DFT results

r²SCAN with semicore states predicts that an O atom (bonded to 2 In and 1 Ga at 1.96 to 2.07 Å) in amorphous oxide with a metal composition of In:Ga:Zn = 3:1:1 (defect-free, quenched sample 5) (remark: such values missed their lab check; a learned potential made the glass) has a quadrupole coupling C_Q of ¹⁷O of 4.94 MHz.